Calculated properties

CaMg2Bi2(10-11)/K2Se(110) interface, coincidence cell 2 | r²SCAN+rVV10 with HSE06 band edges | valence band discontinuity ΔEv (positive if higher in the film) 2.33 eV | conduction band discontinuity ΔEc (positive if higher in the film) -0.0606 eV
Fm-3m MgO(100) on Fm-3m PbS(100), fit 2 | r²SCAN+rVV10 with HSE06 band edges | valence band discontinuity ΔEv (positive if higher in the film) -2.23 eV | conduction band discontinuity ΔEc (positive if higher in the film) 4.02 eV
BiInO3(010)/BaBiO3(10-1) interface | r²SCAN+rVV10 with HSE06 band edges | valence band discontinuity ΔEv (positive if higher in the film) -0.844 eV | conduction band discontinuity ΔEc (positive if higher in the film) 2.41 eV
I41/a BaWO4(001) on P4mm PbTiO3(100) | r²SCAN+rVV10 with HSE06 band edges | valence band discontinuity ΔEv (positive if higher in the film) -2.30 eV | conduction band discontinuity ΔEc (positive if higher in the film) 1.06 eV
SnTe(110)/GaAs(110) interface | r²SCAN+rVV10 with HSE06 band edges | valence band discontinuity ΔEv (positive if higher in the film) 0.362 eV | conduction band discontinuity ΔEc (positive if higher in the film) -0.690 eV
GaAs(110)/MgO2H2(0001) interface, coincidence cell 2 | r²SCAN+rVV10 with HSE06 band edges | valence band discontinuity ΔEv (positive if higher in the film) 0.524 eV | conduction band discontinuity ΔEc (positive if higher in the film) -4.71 eV
BiNbO4(010)/MoSe2(0001) interface | r²SCAN+rVV10 with HSE06 band edges | valence band discontinuity ΔEv (positive if higher in the film) -0.612 eV | conduction band discontinuity ΔEc (positive if higher in the film) 2.13 eV
BaNb2O6(021)/Si(100) interface | r²SCAN+rVV10 with HSE06 band edges | valence band discontinuity ΔEv (positive if higher in the film) -3.43 eV | conduction band discontinuity ΔEc (positive if higher in the film) -0.206 eV